crystal & symmetry & case & functional & remark & result & measured \\
\hline
B3 MgTe & - & under uniaxial strain of +2% in the [001] direction, other dimensions fixed & r2SCAN & without LO-TO splitting & highest Γ-point phonon frequency 232 1/cm & unstrained MgTe (phase not stated): zone-centre TO phonon = 235 cm⁻¹ (300 K, Raman spectroscopy) \\
Li$_{5}$Pt & P4/mmm & - & HSE06 & - & E$_{f}$ -0.2 eV/atom & - \\